At the r²SCAN level, Sb-doped In2O3 (Ia-3, 4.8×10²⁰ cm⁻³, 1.56% of In sites substituted) (neutral impurity under periodic boundary conditions, site surrounded by 6 O, cell held at the undoped r2SCAN lattice, without spin-orbit coupling) (remark: not checked against measurements) shows an EF − EC (undoped host with the same number of electrons in jellium) of 1.212 eV.

At the HSE level, a titanium-for-hafnium substitution complexed with an yttrium-for-hafnium substitution in hafnium zirconate [Pc, No. 7] (polar orthorhombic phase, Hf and Zr in alternate (001) planes, charge 0, spin 1/2, about C1 symmetry, nucleus: O with 1 Hf at 2.13 Å, 1 Ti at 2.14 Å, 1 O at 2.26 Å and 1 Zr at 2.27 Å, with the most spin) (remark: a lower, rearranged state exists) shows a p-orbital spin population in the atom's PAW sphere of 0.515 electrons.

According to RPBE//rev-vdW-DF2, the reaction MoF6(g) + 14/3 SiH3Cl(g) → MoSi2(s) + 7/6 SiCl4(g) + 3/2 SiF4(g) + 7 H2(g) (remark: this method missed its lab check, putting depositions too far uphill) has a reaction energy without zero-point or thermal corrections of -7.23 eV, a free energy of reaction, ΔGr, at 200 °C and a partial pressure of 1 bar for each gas of -9.02 eV, a free energy of reaction, ΔGr, at 300 °C and a partial pressure of 1 bar for each gas of -9.35 eV and a free energy of reaction, ΔGr, at 400 °C and a partial pressure of 1 bar for each gas of -9.69 eV.

According to PBEsol ΔSCF on r²SCAN geometries, a tin-for-hafnium substitution complexed with a strontium-for-hafnium substitution in m-hafnium(IV) oxide (charge -2, atom: Sr with 7 O at 2.29 to 2.49 Å, part of the defect) (remark: such values missed their lab check, which had only other elements) has a Sr 3d BE shift referenced to the strontium-on-hafnium defect with charge -2 of 0.11 eV.

At the PBEsol on HSE06 geometries level, an O vacancy (charge +2; 4.0 Å into the amorphous In3GaZn2O8 from the interface; nearest its centre are O at 0.2 Å, In at 2.1 Å and In at 2.1 Å) in a stack of a-HfO2 on a-In3GaZn2O8 (remark: atoms' shifts narrowly missed their lab check; one small model of the interface; atoms move off their sites; the defect has rebonded away from its first site) shows an initial-state shift in the 1s binding energy of one oxygen atom caused by the defect centered 0.2 Å away of 1.34 eV, a defect-induced ΔEB(In 3d) (initial state, one atom 2.1 Å from the defect center, lower of 2 distinct values there) of 0.37 eV, an initial-state In 3d core-level shift (CLS) in binding energy due to the defect for a single atom at 2.1 Å from its centre (higher in value of 2 inequivalent sites there) of 0.47 eV, an initial-state shift in the 2p binding energy of one zinc atom caused by the defect centered 2.1 Å away of 0.82 eV, an initial-state shift in the 3d binding energy of one indium atom caused by the defect centered 2.2 Å away of 0.43 eV and an initial-state shift in the 1s binding energy of one oxygen atom caused by the defect centered 2.7 Å away of 0.47 eV.

According to r²SCAN, a beryllium-for-indium substitution complexed with a missing phosphorus atom in zinc-blende indium monophosphide (charge 0, Cs symmetry, local vibrational mode: the 4th highest of 9) (remark: may lie within the host's longitudinal optical band) has a harmonic vibrational frequency of 346 cm^-1.

According to r²SCAN, an aluminum-for-silicon substitution complexed with a missing carbon atom in 3C-carborundum (ground-state structure at each charge state q) (remark: not checked against measurements) has a (1+/0) donor level above the valence band of 1.65 eV, a pressure coefficient of the (+1/0) transition level relative to the valence band maximum of -2 meV/GPa and a d(EC − ET)/dp, +1/0 level of -1 meV/GPa.

According to rev-vdW-DF2, the band of the antisymmetric C-H stretch of CH3 bonded to Si (6 modes per cell) at the reacting site after the step SiMe3(NMe2) → SiMe3* + NMe2* on Mo(110)-(2×1)-O with O in threefold hollows at half-monolayer coverage (1.1 nm² surface cell) (remark: such values missed their lab check in r2SCAN+rVV10; the product may have lower forms) has a harmonic vibrational frequency (intensity-weighted average) of 3000 cm^-1.

At the r²SCAN level, W diffusion along the coincidence interface of Mo(110) with Si-terminated 3C-SiC(111) (6:5 lattice match, 19.5° rotation, strains of 2.3% and 0.2% in SiC) (remark: this method missed its lab check; an idealized interface) shows a substitutional W energy relative to the most stable W site there of 0.00 eV, an energy difference between the substitutional W–vacancy pair on Mo sites and the most stable state of W there of 1.06 eV and an energy penalty for W as an interstitial or interstitialcy relative to its most stable state there of 2.00 eV.

According to RPBE//r²SCAN+rVV10, the reaction Ca* + 2 F* + 2 H2(g) → Ca vacancy + CaH2(g) + 2 HF(g) at a top Ca atom (originally bonded to 7 F) on CaF2(111) slab (1.52 nm² supercell) (remark: r2SCAN+rVV10 missed its lab check on which materials etch) has an overall reaction energy per atom removed of 9.21 eV.

At the r²SCAN+rVV10 level, Ba/Mo co-substituted Pca2₁ HfO2 (Ba on 6.25% of cation sites, Mo on 6.25% of cation sites) (zero external stress, single Hf28Ba2Mo2O64 SQS cell, concerted ferroelectric switching via tetragonal geometry) (remark: this method missed its lab check; the tetragonal structure is distorted; real films switch at far lower fields) shows an intrinsic coercive field from the maximum slope of the switching path, forward of 9.9 MV/cm and an Ec,int from the path's maximum slope, backward direction of 10.9 MV/cm.

At the harmonic transition-state theory on r²SCAN+rVV10//rev-vdW-DF2 level, Si2H6(ads) → SiH3SiH2(ads) + H(ads) over Cp-precovered (1.9 per nm²) Co/Si-terminated CoSi(100) (supercell area of 1.56 nm²) (remark: the same calculation in rev-vdW-DF2 missed its lab check on clean surfaces' barriers; the slab's lower magnetic state isn't used) shows a log10 of the reverse rate coefficient in s⁻¹ per surface site at 300 °C, for unit coverages of the reacting species of 6.8 and a log10(reaction probability per collision from the gas) at 300 °C, site blocking by the layer ignored of 0.0.

According to HSE, a substitutional cobalt impurity in diamond-cubic germanium (at the measured lattice, charge 0, spin 1/2, about C3v symmetry, nucleus: Ge with 4 Ge at 2.45 Å, 6.18 Å from the atom with the most spin, mean of 3 alike) (remark: may be spin-contaminated; the isotropic part lacks core polarization) has a smallest-magnitude principal value of the ⁷³Ge hyperfine tensor of -5.28 MHz, a ⁷³Ge hyperfine principal value A2 (ordered by magnitude) of -7.58 MHz and a largest-magnitude principal value of the ⁷³Ge hyperfine tensor of -7.61 MHz.

According to one-shot HSE06 on r²SCAN+rVV10 orbitals and geometries, an unsupported ultrathin film of rutile-phase TiO2 (P42/mnm) consisting of 6 cation planes parallel to (110) (2×1 cell, bare, 2 In_Ti + 1 V_O per 38 Å² cell, dopants in the second cation layer) (remark: not checked against measurements) has a solution energy (taking up bixbyite In2O3 and giving off rutile TiO2) of 1.056 eV per In.

According to r²SCAN, grain-boundary Cr in fcc Ir, S11 (113)[1-10] symmetric tilt boundary (solute concentration at the boundary of 1 atom/0.86 nm²) (remark: not checked against measurements) has a ΔE_seg,FS from substitutional bulk Ir, minimum-energy site on either fracture surface, negative if bound of -0.15 eV.

According to RPBE//rev-vdW-DF2, adsorbed SiH3CH3 on tetragonal WSi2(112) (Si termination, 18.5 W/nm² preadsorbed) (supercell area of 1.24 nm²) (remark: the same calculation in rev-vdW-DF2 missed its lab check on clean surfaces; an adsorbed state may be short-lived; it may split as it lands; the layer is metastable) has a binding energy to the surface (negative if bound) of -2.27 eV.